Within PBEsol, a (0 1 0)-oriented surface of CaPtGa$_{2}$ (Cmcm) (film thickness 10.1 Å) is found to have an electronic DOS in a window of about ±0.2 eV centered on the Fermi energy of 0.474 states/eV per atom.
FePd$_{2}$Ni$_{5}$ (I4/mmm) was studied in r2SCAN, where its electronic DOS in a window of about ±0.2 eV centered on the Fermi energy equals 0.692 states/eV per atom, its near-E$_{F}$ spin polarization equals -54.60 %, its Hill-averaged shear modulus G$_{H}$ equals 88.70 GPa, its aggregate Young's modulus Y (VRH) equals 232.2 GPa, its single-crystal elastic constant C11 equals 285.5 GPa and its single-crystal elastic constant C12 equals 165.1 GPa.